Simulation summary

Calculations on Au_Ta in tantalum carbide (space group Fm-3m) (rich limits set by the pure elements or spontaneous vacancies, ignoring other compounds) with optB86b-vdW on r²SCAN geometries (remark: not checked against measurements) yield an E_sol(Au), Ta-rich, μ_Au = E_bulk(Au) of 6.02 eV and an E_sol(Au), C-rich, μ_Au = E_bulk(Au) of 5.42 eV.

Calculations on Mo_W in ditungsten carbide (space group P-31m) with optB86b-vdW on r²SCAN geometries (remark: not checked against measurements) yield an E_sol(Mo), μ_Mo = E_bulk(Mo), μ_W = E_bulk(W) of -0.21 eV.

With r²SCAN+rVV10, we obtain for one triplet O2 molecule in amorphous SiO2 network (at one cell's lowest site, centred 3.25 Å from the nearest atom of the undisturbed glass, closest contact O to O 3.23 Å) (remark: not checked against measurements; a learned potential made the glass; the search can miss sites where the gas takes an electron or reacts) a dissolution energy (referenced to the free gas, negative if favorable) of -0.30 eV and a zero-point energy (ZPE) contribution to the energy of solution of 0.01 eV.

Calculations on one Ne atom in silicon (amorphous, hydrogenated, 10 at.% H, cell formula H12Si108) (at one cell's lowest site, centred 2.6 Å from the nearest atom of the undisturbed glass, closest contact Ne to H 2.62 Å) with PBE0-D3(BJ) on r²SCAN+rVV10 geometries (remark: not checked against measurements; a learned potential made the glass) yield a dissolution energy (referenced to the free gas, negative if favorable) of -0.08 eV.